Computed values

When the reaction Hf* + 4 F* + 2 Al(CH3)3(g) → Hf vacancy + HfF2(CH3)2(g) + 2 AlF(CH3)2(g) at a top Hf atom (originally bonded to 5 F and 1 O) on amorphous-phase HfO2, θ(F) = 6.7 nm⁻² (A = 1.19 nm² per surface cell) is calculated with rev-vdW-DF2//r2SCAN+rVV10 (remark: r2SCAN+rVV10 missed its lab check on which materials etch; one patch of a glass that a learned potential made; the surface is metastable, as it has a lower form), the overall reaction energy per atom removed is 3.77 eV.
When aqueous Si-N acid hydrolysis of Si(NH2)(OH)2-NH2 (SiN cluster model) with H3O⁺ (with 3 extra explicit water molecules and 1 M etchant, via an associative route) is calculated with ωB97M-V/C-PCM//B3LYP-D4 (remark: this method missed its lab check; the change with temperature is unreliable; ωB97M-V's Si-N barriers are far below those from measured etch rates), the log10 of the Eyring rate per bond in s⁻¹ (80 °C, 1 mol/L of etchant) is 8.9 and the log10 of the Eyring rate per bond in s⁻¹ (160 °C, 1 mol/L of etchant) is 9.5.
We ran transition-state theory on r2SCAN+rVV10 on MoO2Cl2 adsorbed on a full inhibitor layer of bis(dimethylamino)dimethylsilane (bound by SiMe2(NMe2)2 + H* → SiC4H12N* + C2H7N; 2.1 per nm²), less one molecule per cell, on amorphous SiO2 with 4.1 OH/nm² (1.45 nm² supercell, gas pressure 10 Pa) (remark: not checked against measurements; a better pose may have been missed; one patch of a glass that a learned potential made; the reference layer relaxed to a lower form; the slab has a lower form; with estimated vibrations) and found that its log10 of the equilibrium fractional coverage by the intact molecule, ignoring reactions (400 °C) is -8.5.
When the exchange reaction TaBr5(g) + AlI3(g) → TaBr4I(g) + AlBrI2(g) is calculated with ωB97M-V//ωB97X-D3(BJ) (remark: not checked against measurements), the reaction enthalpy at 298 K is 2.4 kJ/mol, the Gibbs energy of reaction at 100 °C and 1 bar is -4.2 kJ/mol, the Gibbs energy of reaction at 200 °C and 1 bar is -6.0 kJ/mol, the Gibbs energy of reaction at 300 °C and 1 bar is -7.7 kJ/mol and the Gibbs energy of reaction at 400 °C and 1 bar is -9.4 kJ/mol.
When the fragmentation of adsorbed SiFCH3 into CH3 and SiF adspecies on Si-terminated NiSi2(111) is calculated with r2SCAN+rVV10//rev-vdW-DF2 (remark: not checked against measurements), the reaction energy (each species adsorbed separately) is -0.14 eV.
When the gas-phase dissociation ICN⁺ → CI + N⁺ (parent molecule: cyanogen iodide) is calculated with ωB97M-V//ωB97X-D3(BJ) (remark: not checked against measurements), the dissociation energy at 0 K is 12.18 eV.
We ran r2SCAN+rVV10 on the reaction N-H* + Ru(EtCp)(dmpd) → N-Ru(EtCp)* + Hdmpd (Ru(EtCp)(dmpd) = (2,4-dimethylpentadienyl)(ethylcyclopentadienyl)ruthenium) on AlN(0001), with NH2 on three in four of the top Al atoms and NH3 on the rest (1.00 nm² cell) (remark: this method missed its lab check on barriers; a higher saddle may lie on the way; crowded by its periodic images; the polar slab has an unscreened field) and found that its activation barrier (from the adsorbed state) is 2.74 eV and its transition-state energy (relative to the separated reactants) is 1.94 eV.
When Zn incorporated on the Si sublattice (Zn(Si)) in 4H-carborundum in P6_3mc, hexagonal (4H polytype, charge 0, spin 1, on the hexagonal site of Si, about Cs symmetry, nucleus: Si with 4 C at 1.85 to 1.89 Å, 1.85 Å from the atom with the most spin, mean of 2 alike) is calculated with HSE (remark: the isotropic part lacks core polarization), the principal ²⁹Si hyperfine value (smallest in size) is 10.2 MHz, the principal ²⁹Si hyperfine value (middle in size) is 11.3 MHz and the principal ²⁹Si hyperfine value (largest in size) is 11.5 MHz.
We ran HSE06 on r2SCAN geometries on an In atom (neighbours O at 2.07, 2.12, 2.16 and 2.28 Å; H at 1.92 Å; nearest metal Ga at 3.11 Å; 1.92 Å from the defect) at an O vacancy holding one H (charge +1; as H on metal; the missing O was bonded to 2 In and 2 Zn; nearest metals In at 1.9 Å, In at 2.4 Å, Zn at 2.8 Å, Zn at 2.8 Å and Zn at 3.0 Å) in InGaZnO4 (amorphous, quench rate = 270 K/ps) (remark: such values missed their lab check, which had only other elements; a learned potential made the glass) and found that its quadrupole coupling C_Q of ¹¹⁵In is 255 MHz and its field-gradient asymmetry η is 0.39.
When an O vacancy in amorphous In-Ga-Zn oxide (In:Ga:Zn = 1:3:6) (154-atom sample no. 3) is calculated with r²SCAN (remark: a learned potential made the glass; not checked against measurements), the mean energy over all O sites, relative to the most stable form found (charge +2, each only locally relaxed) is 1.43 eV and the standard deviation of the energy over all O sites (charge +2, each only locally relaxed) is 0.69 eV.
We ran r²SCAN on YCoSi2 in Cmcm, orthorhombic (with b the longest axis and c the shortest) and found that its lattice constant a is 4.024 Å, its lattice constant b is 16.167 Å and its lattice constant c is 3.959 Å.
When the etch step (*Si)2SiF2 + F(g) → (*Si)SiF3 + *Si• (F• breaking the Si-Si back bond; once the site has reacted with 1 HF) on H-terminated Si(111) with one H per top-layer Si atom (A = 1.15 nm² per surface cell) is calculated with rev-vdW-DF2//r2SCAN+rVV10 (remark: not checked against measurements; its electronic state is in doubt; the path was followed in a higher electronic state), the reaction energy (from the separated reactants to the product) is -4.17 eV.
We ran r2SCAN+rVV10 on rescaled r2SCAN geometries on H bound to the B vacancy in zirconium boride in P6/mmm, hexagonal (nearest neighbors of H: 1 B) (remark: not checked against measurements) and found that its binding energy of interstitial H to the vacancy (positive if they attract, without zero-point energy) is 1.89 eV and its binding energy of interstitial H to the vacancy (positive if they attract, with zero-point energy from r2SCAN) is 1.97 eV.
We ran ωB97X-D3(BJ) on gaseous Ge(NCO)4 (name: tetrakis(isocyanato)germane) and found that its Hirshfeld charge on the Ge atom is 0.70 e and its Hirshfeld charge on each isocyanato ligand is -0.17 e.
We ran scalar-relativistic r2SCAN on the H–Cu pair (neutral atoms, isolated) (lowest electronic state obtained, classical binary collision, repulsive part of the potential only, hydrogen on copper at rest, incident energy in the lab frame) (remark: not checked against measurements) and found that its nuclear stopping cross section (at 102 eV) is 2.23 eV Å², its nuclear stopping cross section (at 305 eV) is 3.19 eV Å², its nuclear stopping cross section (at 1016 eV) is 3.90 eV Å² and its nuclear stopping cross section (at 3048 eV) is 3.55 eV Å².
We ran PBEsol ΔSCF on r2SCAN geometries on Al incorporated on the Si sublattice (Al(Si)) in zircon-type hafnium(IV) silicate (charge -1, atom: Hf with 8 O at 2.13 to 2.29 Å, 3.0 Å from the defect) (remark: such values missed their lab check, which had only other elements; the frozen core may make Hf's shifts 10 to 20% too large) and found that its core-level Hf 4f binding-energy shift (relative to the perfect crystal) is -0.49 eV.
We ran transition-state theory on r2SCAN-D4//PBE0-D3(BJ) on the gas-phase reaction Hf(OEt)4 + H2O → Hf(OH)(OEt)3 + EtOH (remark: not checked against measurements; the saddle lies below the separated products; the reactants first form a complex; the barrier from the reactants' complex may be much higher) and found that its log10 of the rate per molecule in s⁻¹ under 100 Pa of the co-reactant (200 °C) is 3.2, its log10 of the rate per molecule in s⁻¹ under 100 Pa of the co-reactant (300 °C) is 2.9 and its log10 of the rate per molecule in s⁻¹ under 100 Pa of the co-reactant (400 °C) is 2.6.
We ran ωB97M-V/SMD//B3LYP-D4 on the second intermediate in the aqueous cleavage of the B-O bond of B(OH)2-OSi(OH)3 (a cluster model of borosilicate glass) by H3PO4 (2 further explicit waters, etchant at 1 mol/L, associative path; at this point: adduct) and found that its B-O Wiberg bond order (bond to the leaving group) is 0.59, its intrinsic atomic orbital charge on the central B is 0.89 e and its intrinsic atomic orbital charge on the leaving O is -0.77 e.
When the gas-phase dissociation InMe2(iPr)⁻ → InMe(iPr) + CH3⁻ is calculated with ωB97M-V//ωB97X-D3(BJ) (remark: not checked against measurements), the dissociation energy at 0 K is 2.97 eV.
When loss of one I atom from adsorbed SiBr2I to the surface, forming SiBr2* and I*, on Si-terminated TaSi2(10-12) is calculated with RPBE//rev-vdW-DF2, the activation barrier from the adsorbed reactant is 0.11 eV.
We ran GGA-PBEsol on P substituting for Ir at the Σ5 (310)[001] symmetric tilt grain boundary in CsCl-type IrAl (one solute atom per 0.85 nm²) (remark: not checked against measurements) and found that its Rice-Wang change in the work of separation per solute atom (negative if embrittling) (solute at its most stable site on either fracture surface) is -1.73 eV.
When the surface reaction Rh(acac)3(ads) → Rh(acac)2(ads) + acac(ads) on Rh(111) at an initial O coverage of 5.1 nm⁻² (1.57 nm² cell, acac: acetylacetonate) is calculated with harmonic transition-state theory on RPBE//rev-vdW-DF2 (remark: any barrier to entering the layer is left out; DFT didn't follow the whole path; may be too fast, as any rise to the separated fragments isn't counted), the log10 of the reaction probability per collision from the gas (300 °C, if the layer doesn't block it) is -41.6.
We ran r2SCAN+rVV10 on 6.25 cat.% Y + 3.12 cat.% Ge co-doped tetragonal ZrO2 (P42/nmc) with compensating O vacancies on 1.56% of O sites (fully relaxed, single Zr29Y2GeO63 SQS) (remark: not checked against measurements) and found that its mean optical permittivity is 5.00.
We ran r2SCAN+rVV10//rev-vdW-DF2 on Ti(NH2)(a) → Ti(a) + NH2(a) on the TiN(100) surface terminated by both N and Ti (remark: the same calculation in rev-vdW-DF2 missed its lab check) and found that its activation barrier from the adsorbed reactant is 1.82 eV.